Computed values

initially bare amorphous HfO2, after adsorbing 15.1 HF per nm², 1.20 nm² cell; rev-vdW-DF2//r2SCAN+rVV10 (remark: a rebuilt layer, which a real surface needn't reach; one patch of a glass that a learned potential made); shift of the vacuum level from the unmodified surface (against the potential deep in the slab) 0.32 eV
initially bare α-Al2O3(0001), after replacing 7.3 O per nm² by 2 F each, 1.37 nm² cell; RPBE//r2SCAN+rVV10 (remark: a rebuilt layer, which a real surface needn't reach); shift of the vacuum level from the unmodified surface (against the potential deep in the slab) 2.64 eV
AlN(10-10), with one F on each top Al and one H on each top N, after adsorbing 2.2 HF per nm², 0.93 nm² surface cell; RPBE//r2SCAN+rVV10 (remark: a rebuilt layer, which a real surface needn't reach); shift of the vacuum level from the unmodified surface (against the potential deep in the slab) -1.37 eV
a rearranged form of amorphous SiO2 with free OH, after adsorbing 2.8 HF per nm², 1.45 nm² cell; rev-vdW-DF2//r2SCAN+rVV10 (remark: a rebuilt layer, which a real surface needn't reach; one patch of a glass that a learned potential made); shift of the vacuum level from the unmodified surface (against the potential deep in the slab) 0.31 eV
partially F-substituted Si(110):H (one H per top Si atom, 0.8 H nm⁻² exchanged for F), 1.25 nm² surface cell; RPBE//r2SCAN+rVV10 (remark: r2SCAN+rVV10 missed its lab check on level shifts); shift of the vacuum level from the unmodified surface (against the potential deep in the slab) 0.14 eV
rutile-type TiO₂(110) slab with 1.7 HCl per nm² adsorbed on its originally bare surface, 1.15 nm² surface cell; RPBE//r2SCAN+rVV10 (remark: sensitive to the slab's thickness); shift of the vacuum level from the unmodified surface (against the potential deep in the slab) 0.27 eV
β-Si3N4(0001) with 6.0 NH2 and 6.0 NH per nm², after replacing 0.7 NH2 per nm² by Cl, 1.50 nm² cell; r2SCAN+rVV10; shift of the vacuum level from the unmodified surface (against the potential deep in the slab) 0.28 eV